PET-OMat-S (machine-learned potential) run on Cd2PCl (space group R3m) finished: mean atomic volume = 29.5 A^3/atom
MACE-MPA-0 (machine-learned potential) run on LiYHf2O6 (space group P4/mmm) (remark: without LO-TO splitting) finished: highest phonon wavenumber at q = 0 (without LO–TO splitting) = 826 1/cm
HSE06@PBE run on Ge3Si3N8 (space group Imm2) finished: computed energy band gap = 3.26 eV
PET-OMAD-S (machine-learned potential) run on HfTiN2 (space group R3m) finished: elastic modulus C44 = 66.09 GPa, polycrystalline Poisson's ratio ν (Hill average) = 0.331, polycrystalline longitudinal sound velocity = 6.029 km/s, S-wave velocity of the polycrystalline material = 3.028 km/s, Debye temperature (elastic) = 429.1 K
LAK run on HfTiVN3 (space group C2/c) finished: computed energy band gap = 0.00 eV
HSE06@PBE run on PbSn3O4, 2D sheet, +1.2% uniaxial strain along a shortest lattice vector finished: computed minimum direct energy gap = 3.564 eV
PBE0 run on KNaNb2O6 (space group R3) finished: computed minimum direct energy gap = 6.220 eV
LDA run on In2PSb (space group P-4m2), +1.2% shear strain between [100] and [001] finished: lowest optical phonon frequency at Γ (imaginary shown as negative) = 48.18 1/cm